Q: What does rVV10 give for O7 Se1 Te2 [Pmn2_1] (remark: without LO-TO splitting)?
A: The highest Γ-point phonon frequency is 808 cm⁻¹.

Task: estimate the PBEsol result for ZrAu2Ga [Fm-3m] (remark: without LO-TO splitting).
Answer: highest Γ-point phonon frequency 144 cm⁻¹

Task: estimate the PET-MAD-S 1.6 (machine-learned potential) result for Hf1 Sb1 Ti2 [Cmcm] (remark: without LO-TO splitting).
Answer: highest Γ-point phonon frequency 276 cm⁻¹

Q: What does PBEsol give for Ge2 Ni1 Pd2 Ru1 [P4_2/nmc] (remark: without LO-TO splitting)?
A: The highest Γ-point phonon frequency is 299 cm⁻¹.

Q: What does PBEsol give for Ti2CuH2 [I4/mmm] (remark: without LO-TO splitting)?
A: The highest Γ-point phonon frequency is 1329 cm⁻¹.

Q: What does MACE-MPA-0 (machine-learned potential) give for Au2 In1 Y1 [P6_3/mmc] (remark: without LO-TO splitting)?
A: The highest Γ-point phonon frequency is 135 cm⁻¹.

Q: What does PBEsol give for MgTaNi2 [P4/mmm] (remark: without LO-TO splitting)?
A: The highest Γ-point phonon frequency is 273 cm⁻¹.

Q: What does PBEsol give for Ba1 In1 Pd1 Sn2 [I4mm] (remark: without LO-TO splitting)?
A: The highest Γ-point phonon frequency is 179 cm⁻¹.

Task: estimate the PBEsol result for Co1 Hf2 Sn1 [P2_1/m] (remark: without LO-TO splitting).
Answer: highest Γ-point phonon frequency 224 cm⁻¹

Q: What does MACE-MPA-0 (machine-learned potential) give for Al1 O6 Ta2 [P4_2/mnm] (remark: without LO-TO splitting)?
A: The highest Γ-point phonon frequency is 723 cm⁻¹.

Task: estimate the PBEsol result for Co1 Pt4 [I4/m] (remark: without LO-TO splitting).
Answer: highest Γ-point phonon frequency 187 cm⁻¹

Task: estimate the r2SCAN result for Hf5TaFe4 [P4/mmm] (remark: without LO-TO splitting).
Answer: highest Γ-point phonon frequency 255 cm⁻¹

Q: What does SevenNet-0 (machine-learned potential) give for Cu4 Sc1 Zr3 [P4/mmm] (remark: without LO-TO splitting)?
A: The highest Γ-point phonon frequency is 166 cm⁻¹.

Task: estimate the PBEsol result for La2LuScO6 [P-6m2] (remark: without LO-TO splitting).
Answer: highest Γ-point phonon frequency 645 cm⁻¹

Q: What does SevenNet-l3i5 (machine-learned potential) give for Ta1 V2 W3 [P4/mmm] (remark: without LO-TO splitting)?
A: The highest Γ-point phonon frequency is 240 cm⁻¹.

Task: estimate the SevenNet-0 (machine-learned potential) result for Ag1 Al4 Ni3 [R3m] (remark: without LO-TO splitting).
Answer: highest Γ-point phonon frequency 316 cm⁻¹

Q: What does PBEsol give for La1 Si1 Zn1 [I-4m2] (remark: without LO-TO splitting)?
A: The highest Γ-point phonon frequency is 400 cm⁻¹.

Task: estimate the PBEsol result for Bi1 Ga1 O3 [Pnma] (remark: without LO-TO splitting).
Answer: highest Γ-point phonon frequency 633 cm⁻¹

Q: What does SevenNet-l3i5 (machine-learned potential) give for C4 Mo1 Ti2 W1 [C2/m] (remark: without LO-TO splitting)?
A: The highest Γ-point phonon frequency is 686 cm⁻¹.

Task: estimate the MACE-MPA-0 (machine-learned potential) result for Ni1 Pt1 Si1 [P4/nmm] (remark: without LO-TO splitting).
Answer: highest Γ-point phonon frequency 414 cm⁻¹

Q: What does PBEsol give for Be1 Ge1 Te4 Tl2 [I-42m] (remark: without LO-TO splitting)?
A: The highest Γ-point phonon frequency is 411 cm⁻¹.

Task: estimate the PBEsol result for Al2 Cr1 [I4_1/amd] (remark: without LO-TO splitting).
Answer: highest Γ-point phonon frequency 381 cm⁻¹

Q: What does MACE-MPA-0 (machine-learned potential) give for Cr3 V2 W1 [Cmmm] (remark: without LO-TO splitting)?
A: The highest Γ-point phonon frequency is 330 cm⁻¹.

Q: What does PBEsol give for Co1 Ga1 Zr2 [P2_1/m] (remark: without LO-TO splitting)?
A: The highest Γ-point phonon frequency is 236 cm⁻¹.

Q: What does MACE-MPA-0 (machine-learned potential) give for Ga4 Ni1 Ti5 [P4/mmm] (remark: without LO-TO splitting)?
A: The highest Γ-point phonon frequency is 258 cm⁻¹.

Task: estimate the Stillinger-Weber (force field) result for Cd1 Hg2 Te5 Zn2 [I-4m2] (remark: without LO-TO splitting).
Answer: highest Γ-point phonon frequency 259 cm⁻¹

Task: estimate the PET-OMat-S+D3(BJ) (machine-learned potential) result for Ge1 Hg1 K2 Se4 [I-42m] (remark: without LO-TO splitting).
Answer: highest Γ-point phonon frequency 260 cm⁻¹

Task: estimate the GAM result for H1 La1 S2 [P2_1/m] (remark: without LO-TO splitting).
Answer: highest Γ-point phonon frequency 2736 cm⁻¹

Q: What does PBEsol give for Cd2 Mg1 S4 Zn1 [R3m] (remark: without LO-TO splitting)?
A: The highest Γ-point phonon frequency is 371 cm⁻¹.

Task: estimate the PBEsol result for Ag2 Co2 Cu1 [R3m] (remark: without LO-TO splitting).
Answer: highest Γ-point phonon frequency 251 cm⁻¹

Q: What does MEAM (force field) give for Co3 Fe1 Ni2 [C2/m] (remark: without LO-TO splitting)?
A: The highest Γ-point phonon frequency is 311 cm⁻¹.

Task: estimate the EAM (force field) result for ZrPd6Au2 [C2/m] (remark: without LO-TO splitting).
Answer: highest Γ-point phonon frequency 208 cm⁻¹